Within PBEsol+DMFT, SrNiSn3 in I4mm is found to have a maximum long-time d-shell magnetic moment in the paramagnetic phase of 0.040 μ_B, a largest instantaneous d-shell magnetic moment of 0.936 μ_B and a quasiparticle mass renormalization of 1.075.

Within PBEsol+DMFT, Ga2 V1 Zn1 in I-4m2, No. 119 is found to have a maximum long-time d-shell magnetic moment in the paramagnetic phase of 0.468 μ_B, a largest instantaneous d-shell magnetic moment of 1.989 μ_B and a quasiparticle mass renormalization of 1.431.

Hf2 S6 V1 in P-31m, No. 162 was studied in PBEsol+DMFT, where its maximum long-time d-shell magnetic moment in the paramagnetic phase equals 1.059 μ_B, its largest instantaneous d-shell magnetic moment equals 1.912 μ_B and its quasiparticle mass renormalization equals 1.965.

Lu-site Pd in M'-lutetium orthotantalate (site fraction 1/4) was studied in PBEsol+DMFT, where its maximum long-time d-shell magnetic moment in the paramagnetic phase equals 0.752 μ_B and its largest instantaneous d-shell magnetic moment equals 1.188 μ_B.

Within PBEsol+DMFT, Co2 Ge2 Ni1 in P-6m2, No. 187 (remark: not the ground state) is found to have a maximum long-time d-shell magnetic moment in the paramagnetic phase of 0.462 μ_B, a largest instantaneous d-shell magnetic moment of 1.481 μ_B and a quasiparticle mass renormalization of 1.764.

Fe1 Mo2 Ta3 in P4/mmm, No. 123 was studied in PBEsol+DMFT, where its maximum long-time d-shell magnetic moment in the paramagnetic phase equals 0.496 μ_B, its largest instantaneous d-shell magnetic moment equals 1.808 μ_B and its quasiparticle mass renormalization equals 1.339.

Within PBEsol+DMFT, a (110) slab of Ag1 Co1 Zr4 in P4/mmm, No. 123 (4.5 Å thick layer) is found to have a maximum long-time d-shell magnetic moment in the paramagnetic phase of 0.162 μ_B, a largest instantaneous d-shell magnetic moment of 1.466 μ_B and a quasiparticle mass renormalization of 1.069.

Cu-site Zn in spinel GeCu2O4 in I41/amd, No. 141 (site fraction 1/8) was studied in PBEsol+DMFT (remark: not the ground state), where its maximum long-time d-shell magnetic moment in the paramagnetic phase equals 0.871 μ_B and its largest instantaneous d-shell magnetic moment equals 0.945 μ_B.

Ga-site Si in Ga4 Mn1 in R-3m, No. 166 (site fraction 1/24) was studied in PBEsol+DMFT, where its maximum long-time d-shell magnetic moment in the paramagnetic phase equals 0.750 μ_B and its largest instantaneous d-shell magnetic moment equals 1.999 μ_B.

Mg-site Sn in Ga3 Mg3 Pd2 Rh1 in P-62m, No. 189 (site fraction 1/9) was studied in PBEsol+DMFT, where its maximum long-time d-shell magnetic moment in the paramagnetic phase equals 0.070 μ_B and its largest instantaneous d-shell magnetic moment equals 1.134 μ_B.

Ru-site Au (site 1 of 2) in Ge4 Ni1 Pt1 Ru2 in Pm, No. 6 (25% Au substitution) was studied in PBEsol+DMFT, where its maximum long-time d-shell magnetic moment in the paramagnetic phase equals 0.090 μ_B and its largest instantaneous d-shell magnetic moment equals 1.450 μ_B.

Within PBEsol+DMFT, Ga-site Mo (4-fold site) in alpha-Ga4GeO8 (12.5% Mo substitution) (remark: doubtful: the cells may differ in a second way, such as a distortion that only some of them made, so their differences needn't come from the stated change) is found to have a maximum long-time d-shell magnetic moment in the paramagnetic phase of 2.750 μ_B and a largest instantaneous d-shell magnetic moment of 2.918 μ_B.

Si-site Fe (site 5 of 5) in Ca1 O5 Si2 in P-1, No. 2 (site fraction 1/8) was studied in PBEsol+DMFT, where its maximum long-time d-shell magnetic moment in the paramagnetic phase equals 3.786 μ_B and its largest instantaneous d-shell magnetic moment equals 3.911 μ_B.

Within PBEsol+DMFT, a (10-10) film of Zr6CuAs2 (about 13 Å thick (on the ordered crystal's own axes), with Nb for the outermost Zr) is found to have a maximum long-time d-shell magnetic moment in the paramagnetic phase of 0.620 μ_B, a largest instantaneous d-shell magnetic moment of 1.897 μ_B and a quasiparticle mass renormalization of 1.196.

Within PBEsol+DMFT, Al1 Mn6 Sn5 Zr1 in P-6m2, No. 187 is found to have a maximum long-time d-shell magnetic moment in the paramagnetic phase of 2.213 μ_B and a largest instantaneous d-shell magnetic moment of 2.791 μ_B.

A (010) slab of As2 Co1 Cr1 in Pmn21, No. 31 (10.7 Å thick layer) was studied in PBEsol+DMFT, where its maximum long-time d-shell magnetic moment in the paramagnetic phase equals 3.702 μ_B and its largest instantaneous d-shell magnetic moment equals 3.897 μ_B.